Computed values

When PbFeBrCl4 (space group P-1, triclinic) is calculated with r2SCAN+U+rVV10, the band centre from the valence band top (filled shells, Br 4p) is -0.79 eV, the electrons per atom (filled shells, Cl 3p) is 5.5 and the band centre from the valence band top (filled shells, Cl 3p) is -1.98 eV.